DFT results

r2SCAN meta-GGA gives MoCrIr₂ (Pmm2) a bulk modulus of 281 GPa.
r2SCAN+U+rVV10 predicts that RbCoInCl₆ (C2) has an electron mass (along b) of 4.7 m_e and an electron mass (along a) of 5.8 m_e.
r2SCAN meta-GGA gives ScMn3Si2 (P6/mmm) an electrons per atom (filled shells, Sc 3d) of 1.9, a band centre from the Fermi level (filled shells, Sc 3d) of -1.84 eV, an electrons per atom (filled shells, Mn 3d) of 5.8, a band centre from the Fermi level (filled shells, Mn 3d) of -2.72 eV, an electrons per atom (filled shells, Si 3p) of 3.2 and a band centre from the Fermi level (filled shells, Si 3p) of -3.87 eV.
HSE06 hybrid DFT predicts that Zr3BSe2 (Fddd) has a calculated band gap of 0.00 eV.